We ran r2SCAN on an O atom (bonded to 2 In and 1 Ga; 3.70 Å from the defect) at interstitial H (charge +1; as a hydroxyl; nearest metals Ga at 2.4 Å, Zn at 2.4 Å, In at 3.1 Å, Ga at 3.3 Å and Ga at 3.3 Å) in underdense amorphous InGaZnO4 of density 5.24 g/cm³ (remark: such values missed their lab check; a learned potential made the glass) and found that its quadrupole coupling C_Q of ¹⁷O is 4.94 MHz and its field-gradient asymmetry η is 0.29.